First-principles data

Q: What does DFT (PBEsol) give for the band of the O-H stretch of OH bonded to Al (one mode per cell) at the reacting site after the step Al-O-H* + HfCl4 → Al-O-HfCl3* + HCl (earlier: AlMe3 monomer binds at O-H and loses Me as CH4, then H2O replaces the grafted group's Me with OH, releasing CH4 (twice)) on α-cristobalite SiO2(101) slab bearing 4.9 single silanols (≡Si-OH) per square nanometer of surface (1.6 nm² per periodic cell) (remark: the product may have lower forms)?
A: The average length of the stretching bonds is 0.967 Å.